Computed values

- MgO, Mg-site Zr (Zr(Mg)), spin magnetic moments of 0 and 1 μB in charge states +2 and +1, respectively: DFT-HSE06 (remark: such values missed their lab check) reorganization energy in charge state +2, from the optimized geometry of charge state +1 1.28 eV, Huang–Rhys factor in charge state +2, starting from the geometry of charge state +1 16, effective harmonic phonon energy of the q = +2 potential energy curve in the +2/+1 configuration coordinate diagram 79 meV, reorganization energy in charge state +1, from the optimized geometry of charge state +2 1.29 eV, Huang–Rhys factor in charge state +1, starting from the geometry of charge state +2 16, effective harmonic phonon energy of the q = +1 potential energy curve in the +2/+1 configuration coordinate diagram 77 meV
- amorphous form of ZrF4, reaction ZrH2* + F* + H2(g) → ZrH3* + HF(g) at a top Zr atom (originally bonded to 6 F), 1.39 nm² surface cell: ωB97M-V//r2SCAN+rVV10 (remark: not checked against measurements; one site of one small amorphous model) ΔE_rxn for the ligand-uptake step 1.89 eV
- breaking of the Zr-O bond in a cluster model of ZrO2, Zr(OH)3-OZr(OH)3, on reaction with HF2⁻ in the aqueous phase, no additional explicit H2O molecules, 1 mol/L etchant, path in which the incoming group first binds to the metal: PBE0-D3(BJ)/SMD//B3LYP-D4 (remark: this method missed its lab check; the change with temperature is unreliable; the metal has fewer neighbors than in many solids, so may react far more easily than its film; the metal may hold too few waters; with so few waters the barrier may be far off; ωB97M-V's barriers on metals are below measured ones; forms with a further bridge, which can be much lower, were left out) per-bond log10 TST rate (rate in s⁻¹) for 1 M etchant at T = 80 °C 3.2
- amorphous In-Zn-O with In:Zn = 1:2, O atom (bonded to 2 In and 2 Zn; 3.06 Å from the defect) at an O vacancy (charge 0; the missing O was bonded to 2 In and 2 Zn; nearest metals Zn at 2.1 Å, Zn at 2.2 Å, In at 2.3 Å, In at 2.6 Å and Zn at 3.3 Å): HSE06 on r2SCAN geometries (remark: such values missed their lab check; a learned potential made the glass) ¹⁷O quadrupole coupling C_Q (eQV_zz/h) -1.74 MHz
- substitutional lithium on an copper site in a-Cu50Zr50, site average: PBEsol on r2SCAN geometries (remark: not checked against measurements; a learned potential made the glass) substitution energy relative to bulk Li and bulk Cu 1.05 eV
- slab of Ge(111) whose top-layer atoms are each capped with one H, etch step (*Ge)SiH2Cl + HF(g) + H2O(g) → *GeH + H2O(g) + SiH2ClF(g) (HF breaking the last Si-Ge back bond, with H2O as the proton's relay), 1.25 nm² surface cell: HSE06-D3(BJ)//r2SCAN+rVV10 (remark: its k-points omit Γ, so the gap may be too wide) calculated gap between the highest occupied and lowest unoccupied levels of the thin slab before reaction, including surface states 1.82 eV, highest occupied level of the slab relative to the vacuum level before reaction -5.01 eV, lowest unoccupied level of the slab relative to the vacuum level before reaction -3.19 eV, calculated Eg (thin slab with surface states, after the step, any gaseous product desorbed) 1.82 eV, slab HOMO energy vs. vacuum after reaction, with any gas-phase product removed -4.87 eV, lowest unoccupied energy level of the slab relative to vacuum after the reaction step and removal of any gaseous product -3.06 eV
- gaseous tBu-amd, name: the neutral radical of the N,N'-di-tert-butylacetamidinato ligand: G0W0@ωB97X-D3(BJ)//ωB97X-D3(BJ) (remark: not checked against measurements) negative of the energy of occupied level 19 relative to vacuum, counted from the highest, degenerate levels grouped 15.7 eV, negative of the energy of occupied level 20 relative to vacuum, counted from the highest, degenerate levels grouped 16.1 eV, negative of the energy of occupied level 21 relative to vacuum, counted from the highest, degenerate levels grouped 16.6 eV, negative of the energy of occupied level 22 relative to vacuum, counted from the highest, degenerate levels grouped 18.5 eV, negative of the energy of occupied level 23 relative to vacuum, counted from the highest, degenerate levels grouped 19.5 eV, negative of the energy of occupied level 24 relative to vacuum, counted from the highest, degenerate levels grouped 19.6 eV
- wurtzite ZnO (space group P63mc), Mo on Zn's site, charge +3, spin 1/2, about Cs symmetry, nucleus: O with 1 Mo at 1.86 Å and 3 Zn at 2.10 to 2.20 Å, 1.86 Å from the atom with the most spin, mean of 2 alike: DD-PBE0 on HSE06 geometries ¹⁷O isotropic hyperfine coupling constant -1.87 MHz, electron–nuclear dipolar coupling constant T for ¹⁷O (A∥ = A_iso + 2T) -9.63 MHz, CQ(¹⁷O) 2.76 MHz, N↑ − N↓ in the atom's Voronoi cell 0.051 electrons
- clean Co(0001), surface Co atom (bonded to 9 Co, and to C and O of the adsorbate; 0.1 Å above the adsorbate-free surface's top heavy atom) beside the adsorbed product of the step OMe* → H2C=O* + H* (earlier: OMe is adsorbed alone), adsorbate coverage of 1.19 per nm²: RPBE ΔSCF on r2SCAN+rVV10 geometries (remark: its calibration, in a metal, may not carry over; the product may have lower forms; about the mean of a spin-split line) binding energy of the Co 2p3/2 photoemission line (zero at the Fermi level, calibrated using one measured line) 778.28 eV
- anatase TiO2 (space group I41/amd), N on O's site next to Y on Ti's site, charge -1, spin 1/2, about C2v symmetry: DFT-HSE06 (remark: this charge is never the stable one) spin population summed over all N atoms 0.86 electrons, spin population summed over all O atoms 0.17 electrons, spin population summed over all Ti atoms -0.04 electrons, spin population summed over all Y atoms 0.01 electrons
- amorphous Ga-Zn-O with Ga:Zn = 1:1, O atom (neighbours Zn at 1.87 Å (which has 4 O), Zn at 2.01 Å (4 O), Zn at 2.01 Å (4 O), Zn at 2.08 Å (4 O)), sample from quench run 8, no defects, structurally rearranged to lower energy, line broadening of 1 eV, absolute energy scale set by the measured peak of ZnO: r2SCAN with half a core hole (remark: such values missed their lab check; a learned potential made the glass) X-ray absorption onset E_onset at the O K edge (0.25 Mb criterion) 531.90 eV, center of gravity of the O K-edge absorption from 528 to 548 eV 539.07 eV, O K-edge XANES peak energy (peak 1 of 3) 534.9 eV, O K-edge absorption peak energy (2nd of 3 peaks) 538.0 eV, O K-edge XANES peak position (peak 3 of 3) 544.3 eV
- orthorhombic Hf0.5Zr0.5O2 between TiN(111) electrodes, Ti atom (bonded to 5 N at 2.04 to 2.13 Å and 1 O at 2.24 Å; bonded to the added O; 2.3 Å into the electrode from the electrode's outer plane that the polarization points away from) at O on N's site (3.5 Å into the electrode from the electrode's outer plane that the polarization points towards) in a stack: LAK ΔSCF on r2SCAN geometries (remark: atoms' shifts narrowly missed their lab check; one small model of the interface; the stack's own moments are left out) Ti 2p chemical shift relative to the same atom in the absence of the defect -0.10 eV
- TS for inward diffusion of B at Si-terminated NbSi2(10-12), 1.0 boron atoms nm⁻², on the path linking the energetically preferred shallow (≤ 2.15 Å) and deeper (2.15–4.3 Å) subsurface positions: rev-vdW-DF2 (remark: the saddle leads to a state with a displaced host atom) Δr_max (host atoms) 1.33 Å, strain energy in the host matrix 2.78 eV
- polar orthorhombic (Pca21) HfO2 with S on 3.12% of the anion sites, stress-free, Hf32O62S2 cell: r2SCAN+rVV10 (remark: not checked against measurements) bulk modulus K (VRH) 220 GPa, Hill average of the shear modulus, μH 112 GPa
- amorphous In-Ga-O with In:Ga = 2:1, O atom (bonded to 3 In and 1 Ga; 2.94 Å from the defect) at an O vacancy holding one H (charge +1; as H on metal; the missing O was bonded to 4 In; nearest metals In at 2.1 Å, In at 2.1 Å, In at 2.4 Å, In at 2.5 Å and Ga at 3.4 Å): HSE06 on r2SCAN geometries (remark: such values missed their lab check; a learned potential made the glass) ¹⁷O quadrupole coupling C_Q (eQV_zz/h) 3.44 MHz
- adlayer of Cp on Mo/Si-terminated tetragonal MoSi2(110), surface cell area 1.61 nm²: optB88-vdW//rev-vdW-DF2 (remark: not checked against measurements) E_form per adsorbate (mean, 0.6 nm⁻², reference states CH4(g), H2(g)) 4.89 eV, E_form per adsorbate (mean, 1.2 nm⁻², reference states CH4(g), H2(g)) 4.90 eV, E_form per adsorbate (mean, 1.9 nm⁻², reference states CH4(g), H2(g)) 5.00 eV, E_form per adsorbate (mean, 2.5 nm⁻², reference states CH4(g), H2(g)) 5.02 eV, E_form per adsorbate (mean, 3.1 nm⁻², reference states CH4(g), H2(g)) 5.17 eV, E_form per adsorbate (mean, 3.7 nm⁻², reference states CH4(g), H2(g)) 5.36 eV
- S-substitutional In in freestanding ML 1T-SnS2: DFT-HSE06 (remark: the same atoms are lower as another defect; such sites, shapes and spins missed their lab check) vertical height of In above the outermost atomic layer of the monolayer, charge state 0 1.59 Å, net Bader charge of In in the 0 charge state 0.65 e, net spin magnetic moment (q = -1) 0.0 Bohr magnetons, d(In–S) to the nearest neighbour at q = -1 2.90 Å, vertical height of In above the outermost atomic layer of the monolayer, charge state -1 1.35 Å, net Bader charge of In in the -1 charge state 0.59 e
- HCOOH* → HCO* + OH* on CO/Ru(10-15) (CO precoverage = 8.9 nm⁻²), surface cell area 1.35 nm²: optB88-vdW//rev-vdW-DF2 (remark: not checked against measurements; the layer rearranges into a higher form than its reference, and a lower one may exist; the search may have missed a lower arrangement of the layer) reaction energy with each species adsorbed separately -0.14 eV
- rhombohedral LaAlO3, W at an interstitial site (W(i)): G₀W₀@r2SCAN + r2SCAN relaxation energies (remark: a lower state may be missing; spin-orbit coupling matters here, and is left out; less sure for a partly filled d or f shell; r2SCAN misplaces the host's 4f levels; the host's gap may be too narrow; not converged with the cell's size; not checked against measurements) trap level Et − Ev (0/-) 4.71 eV
- AlN, vacancy–vacancy defect pair (Va(Al)–Va(N)), spin magnetic moments of 0 and 1 μB in charge states +2 and +1, respectively: DFT-HSE06 (remark: the spin is unsure; may be a broken-symmetry spin state) trap level Et − Ev (2+/+) 1.19 eV, trap depth Ec − Et (2+/+) 4.41 eV
- SiO2/Si(001) interface (model 2), Si dangling bond (backed by three Si, a centre of the Pb family) with added H near the interface, d_int = 1.1 Å (in Si, from interface #1): DFT-HSE06 (remark: one site in one model; a lower structure may be missing; this method missed its lab check) passivation energy relative to H2 molecules (negative if exothermic) with the Fermi level at Si midgap -1.08 eV
- an interstitial N2 molecule in amorphous In-Ga-Zn oxide (In:Ga:Zn = 2:2:1), mean over sites beside voids: HSE06 (relaxed in HSE06) + transition-state theory with r2SCAN prefactors (remark: a learned potential made the glass; not checked against measurements; a lower hop is often missed; one hop doesn't show how mobile it is) decimal logarithm of the lowest-barrier N2 hopping rate per second at 100 °C, charge 0 -4.2, decimal logarithm of the lowest-barrier N2 hopping rate per second at 250 °C, charge 0 0.6, decimal logarithm of the lowest-barrier N2 hopping rate per second at 400 °C, charge 0 3.2
- solid Fe(C7H6N)(C5H5) (C7H6N has SMILES N#CC[c-]1cccc1), molecular crystal, sp. gr. P21/c, Z(primitive) = 4: r2SCAN-D4//rev-vdW-DF2 (remark: the same calculation in rev-vdW-DF2 missed its lab check on differences between like compounds; melting and decomposition are ignored; this method overstates metal-organics' vapor pressures, on average over tenfold) decadic logarithm of the saturation pressure p_sat in Pa at 25 °C -0.1, decadic logarithm of the saturation pressure p_sat in Pa at 50 °C 1.1, decadic logarithm of the saturation pressure p_sat in Pa at 100 °C 3.1, decadic logarithm of the saturation pressure p_sat in Pa at 150 °C 4.6, T_sub(P_vap = 1 Torr) 347 K
- isolated slab with 6 metal-atom layers built from bulk P21/c ZrO2 in the (-111) orientation, Zr-site Sm doping in the second metal layer, 2 Sm and 1 vacant O site per 44 Å² of film, uncapped: r2SCAN on r2SCAN+rVV10 geometries (remark: not checked against measurements; includes a move of the O vacancy to the surface) samarium dissolution energy (bixbyite Sm2O3 in, monoclinic ZrO2 out) 0.258 eV per Sm, dopant-induced shift in the vacuum-level step ΔE_vac (dopant side minus far side) -0.26 eV
- silicon (111) surface, initially bare with a (2×2) adatom and rest-atom structure, with 3.9 × 10¹⁴ Br atoms/cm² adsorbed, removal of one surface atom as SiBr2(g), 1.53 nm² surface cell: rev-vdW-DF2//r2SCAN+rVV10 (remark: not checked against measurements; an upper bound) E_removal (easiest site found, any ligands from the surface) 4.22 eV
- ligand redistribution BBr2CH2CH3(g) + Zn(C2H5)2(g) → BBr(CH2CH3)2(g) + Zn(C2H5)Br(g): transition-state theory with Eckart tunneling on PBE0-D3(BJ)//ωB97X-D3(BJ) (remark: not checked against measurements; overstated, as the saddle lies below the reactants) common logarithm of the high-pressure limiting rate coefficient in cm³ molecule⁻¹ s⁻¹ at 100 °C -16.3, common logarithm of the high-pressure limiting rate coefficient in cm³ molecule⁻¹ s⁻¹ at 200 °C -16.3, common logarithm of the high-pressure limiting rate coefficient in cm³ molecule⁻¹ s⁻¹ at 300 °C -16.3, common logarithm of the high-pressure limiting rate coefficient in cm³ molecule⁻¹ s⁻¹ at 400 °C -16.2
- monoclinic (P21/c) Hf0.5Zr0.5O2 with uncompensated vacancies on 3.12% of the O sites, clamped to the polar phase's (111) plane at +2% biaxial strain, in its own lowest orientation, one quasi-random Hf16Zr16O62 cell: r2SCAN+rVV10 (remark: not checked against measurements) relative energy with respect to the ferroelectric Pca2_1 film -11.7 meV per formula unit
- monoclinic Ga2O3, Li–Zr defect pair (Li(Ga)–Zr(Ga)), charge 0, spin 1/2, on the Ga site with 4 O at a mean 1.84 Å and the Ga site with 6 O at a mean 2.00 Å, about C1 symmetry, nucleus: O with 2 Ga at 1.89 to 2.00 Å and 1 Li at 1.94 Å, with the most spin: DFT-HSE06 smallest-magnitude principal value of the ¹⁷O hyperfine tensor 64.1 MHz, ¹⁷O HFC principal value Aii (second largest in magnitude) 66.8 MHz, oxygen-17 hyperfine interaction tensor eigenvalue farthest from zero -312 MHz, core-polarisation term of the isotropic ¹⁷O HFCC 108 MHz
- O-covered Ir(111) (0.25 ML, fcc sites, 2×2), surface O atom (bonded to Ir, and to Mo of the adsorbate; 0.9 Å above the adsorbate-free surface's top heavy atom) beside reacted MoCl5 (split into Cl4Mo (on Ir and O) and Cl (on Ir)), adsorbate coverage of 0.98 per nm²: r2SCAN on r2SCAN+rVV10 geometries (remark: other products may be lower) ground-state q_Bader(O) -0.77 e, final-state partial charge on O from Bader analysis, including the charge of the core hole -0.60 e
- gaseous gallium triiodide (GaI3), I atom (bonded to Ga; one of 3 alike), free gas-phase molecule: all-electron r2SCAN ΔSCF on r2SCAN+rVV10 geometries (remark: its lab check passed, but lacked some of these elements) I 3d5/2 binding energy shift relative to I bonded to H in gas-phase HI -0.98 eV
- monoclinic HfO2, W at an interstitial site (W(i)), spin magnetic moments of 1 and 0 μB in charge states +1 and 0, respectively: DFT-r2SCAN (remark: the spin is unsure; this method missed its lab check) trap level Et − Ev (+/0) 3.65 eV, trap depth Ec − Et (+/0) 0.94 eV
- C on Si's site near the interface of nitrided SiO2 on the polar faces of 4H-SiC, 0.7 Å into the 4H-SiC from interface 1, the Si face, (0001), of 4H-SiC against nitrided SiO2, at a site bonded to 3 C + 1 N: TASK (remark: one site in one model; shallow levels aren't counted) favored charge state with the Fermi energy at the 4H-SiC VBM 1 e, lowest-formation-energy charge state at the 4H-SiC conduction band minimum -2 e